La₂MgVO₆ (P2₁/c, monoclinic) / r2SCAN+U / electron effective mass: 3.80 m0